Computed values

crystal & space group & system & measured & functional & remark & calculated band gap [eV] \\
\hline
In4Pb & C2/m & - & - & DFT-r2SCAN & - & 0.00 \\
ordered Hf$_{0.5}$Zr$_{0.5}$Rh$_3$ & P4/mmm, tetragonal & at the lattice parameters of HfNbRh$_6$ & - & r²SCAN+SOC & - & 0.00 \\
BaNbBiO6 & P312 & - & - & DFT-HSE06 & - & 2.89 \\
Ga$_4$SiGe$_3$O$_{14}$ & R$\bar{3}$m, rhombohedral & - & - & DD-r²SCANH+SOC & - & 3.80 \\
ordered GaAs$_{0.5}$Sb$_{0.5}$ & Pmn2$_1$, orthorhombic & - & GaAs0.5Sb0.5 (alloy, F-43m): band gap 0.81 eV & WC & - & 0.00 \\
Sc$_2$CCl$_2$ & R$\bar{3}$m, rhombohedral & - & - & MS-PBEl & - & 1.10 \\
Cu3SbS4 & P-43m & on the lattice of Cu3AsS4 & unstrained Cu3SbS4 (famatinite, I-42m): band gap 0.74 eV (298 K) & DFT-HSE06 & doubtful & 0.40 \\
Ta$_2$BaAs$_2$O$_{11}$ & R$\bar{3}$m, rhombohedral & - & - & DD-PBE0 & - & 5.50 \\